Calculated properties

Q: What does PET-OMat-S (machine-learned potential) give for trigonal CrWN2 in P-3m1?
A: The lowest optical phonon frequency at Γ (imaginary shown as negative) is -127.6 cm^-1.